[DFT-r2SCAN] Pt3Bi2S2 in I213: bulk modulus = 82 GPa
[DFT-r2SCAN] LaPd2Pt3 in P6/mmm: bulk modulus = 175 GPa
[DFT-r2SCAN] Sr3Ga2SnSi in Imm2: bulk modulus = 43 GPa
[DFT-r2SCAN] TiTa4Mn5 in P4/mmm: bulk modulus = 232 GPa